rutile ZnF2 [P42/mnm]; PET-MAD corrected by r2SCAN; absolute value of the relative volume change upon melting: 17 %; specific latent heat of fusion: 400 kJ/kg